DFT results

crystal & functional & remark & reaction energy at infinite separation of the adsorbed species [eV] \\
\hline
CH2CC(O)O + O → CHCC(O)O + OH reaction with all species adsorbed on Ir(100) & rev-vdW-DF2 & not checked against measurements & -0.21 \\